RPBE//rev-vdW-DF2 gives the reaction BH3* + Cl* → BH2* + HCl* on Mo(110) (remark: not checked against measurements) an energy change of the surface reaction, each species adsorbed on its own of 2.07 eV. RPBE//rev-vdW-DF2 gives the reaction Ta(C2H5)(CH3)3Cl* → Ta(CH3)3Cl* + C2H5* on Al-terminated Al3Ta(110) (remark: this method puts whole depositions too far uphill) an energy change of the surface reaction, each species adsorbed on its own of -1.24 eV. r²SCAN+rVV10//rev-vdW-DF2 gives the loss of one Br atom from adsorbed SiBr2CH3 to the W(110) surface, leaving SiBrCH3* and Br* (remark: not checked against measurements) an energy change of the surface reaction, each species adsorbed on its own of 2.03 eV. optB88-vdW//rev-vdW-DF2 gives the reaction Ti(N(CH3)2)2* + H* → Ti(N(CH3)2)* + HN(CH3)2* on Si-terminated C49-TiSi2(021) (axes a < c < b) (remark: this method puts whole depositions too far uphill) an energy change of the surface reaction, each species adsorbed on its own of 0.24 eV. r²SCAN+rVV10//rev-vdW-DF2 gives the reaction Ru(C2H5)* + O* → Ru(CH3CH)* + OH* on Ru(0001) (remark: this method puts whole depositions too far uphill) an energy change of the surface reaction, each species adsorbed on its own of 0.55 eV. optB88-vdW//rev-vdW-DF2 predicts that the reaction N(CH3)3* → CH3N(CH2)CH3* + H* on Ni-terminated δ-Ni2Si(100) (axes b < a < c) (remark: not checked against measurements) has an energy change of the surface reaction, each species adsorbed on its own of 0.60 eV. r²SCAN+rVV10//rev-vdW-DF2 predicts that SiI2* dissociation to SiI* + I* over the Ru/Si-terminated CsCl-type RuSi(110) slab (remark: not checked against measurements) has an energy change of the surface reaction, each species adsorbed on its own of -0.58 eV. rev-vdW-DF2 gives the reaction CH2C(O)O* → CH2* + CO2* on Ni(111) (remark: not checked against measurements) an energy change of the surface reaction, each species adsorbed on its own of 0.13 eV.